DFT results

DFT-HSE06 predicts that interstitial Rh in 4H-SiC (P6₃mc) (net spin 1 μB at charge +2 and 2 μB at charge +1) (remark: the spin is unsure; such values missed their lab check) has a 0 K emission peak width (FWHM) for capture of a CBM electron by the +2 charge state of 0.36 eV.
DFT-HSE06 predicts that a Si dangling bond (backed by two N and one O) with B in place of the Si near the interface of SiO2 on Si3N4 (0.7 Å into the amorphous Si3N4 from interface 2) (remark: one site in one model; shallow levels aren't counted) has a Fermi-level-independent charge state in the band gap of amorphous Si₃N₄ of 0.00 e.
DFT-HSE06 gives Al adatom on a freestanding 2H-MoS₂ monolayer a ground-state charge for electron chemical potential at midgap of 1 e, a largest stable q (signed) of 1 e and a q_min (stable charge states) of 0.00 e.
r²SCAN ΔSCF on r²SCAN+rVV10 geometries gives bare rutile TiO2(110) an oxygen 1s ionisation energy (interior line, approx. 4 Å below the surface, relative to vacuum, calibrated against a single measured line) of 536.06 eV.
PBEsol ΔSCF on r²SCAN+rVV10 geometries gives a Hf atom (in C6H16HfN2; bonded to 2 N, and to 3 N of the surface) of the adsorbed product of the step N-H* + N-Hf(NEtMe)3* → (N)2Hf(NEtMe)2* + HNEtMe (earlier: Hf(NEtMe)4 binds at N-H and loses NEtMe as HNEtMe) on β-Si3N4(0001) with 6.0 NH2 and 6.0 NH per nm² (coverage 0.67 per nm²) (remark: not checked against measurements; the product may have lower forms; less sure for a transition metal in a compound) a Hf 4f7/2 core-level shift (CLS) referenced to Hf coordinated by 4 N in the free Hf(NEtMe)4 molecule of -0.93 eV.
DFT-PBEsol gives Sb on Ga's site in wurtzite GaN (P63mc) (charge +2) an on-site force constant of Sb along the softest direction of 28.8 eV/Å², an intermediate principal on-site spring constant k_mid of antimony of 31.2 eV/Å² and an on-site spring constant k_max of antimony in the direction of greatest stiffness of 31.2 eV/Å².
DFT-r2SCAN predicts that P substituting for Nb at the unstable stacking fault for 1/2[11̄1] slip on (110) in Nb (Im3̄m) has a QTAIM charge of P in the site adjacent to the fault plane of -1.47 e, a nearest-neighbour distance of P at the site closest to the fault plane of 2.635 angstrom, a QTAIM charge of P at a site remote from the fault of -1.41 e, a distance between P and its closest neighboring atom, far from the fault of 2.81 angstrom and a ΔV_rel at a site remote from the fault plane of -7.0 Å3.
PBE0-D3(BJ)//ωB97X-D3(BJ) gives the gas-phase dissociative ionization e⁻ + Hf(NMe2)2(OiPr) → Hf(NMe2)2⁺ + OiPr + 2 e⁻ (remark: not checked against measurements) a 0 K thermochemical limit for the reaction of 10.62 eV.
B3LYP-D4/C-PCM with no outer waters predicts that the [Au(C₂H₃N₃)(OH)] species in an aqueous medium (linear, singlet, ligand bound by 1 ring N, protonated at ring N; ligand, in any protonation state: 1,2,4-triazole) has a length of the N–H bond to the most positive H atom of 1.021 angstrom, a vibrational zero-point energy of 194.7 kJ/mol and a gold coordination number (CN) of 2.
RPBE predicts that θ-CuAl₂ (remark: not checked against measurements) has a (ħω_p,a)² of 72.8 eV² and a square of the intraband plasma energy along the c axis of 86.1 eV².
scalar-relativistic PBE0 gives the isolated neutral Cl–Ni diatomic system (lowest electronic state found, head-on collision, by centre-of-mass energy) (remark: not checked against measurements) a turning-point distance for a collision energy of 1000 eV of 0.4839 angstrom and a turning-point distance for a collision energy of 3000 eV of 0.3244 angstrom.
B2GP-PLYP-D3(BJ)//ωB97X-D3(BJ) gives the gas-phase dissociative ionization e⁻ + NiF(dmap) → NiF⁺ + dmap + 2 e⁻ (dmap: 1-dimethylamino-2-propoxo) (remark: not checked against measurements) a 0 K thermochemical limit for the reaction of 14.00 eV.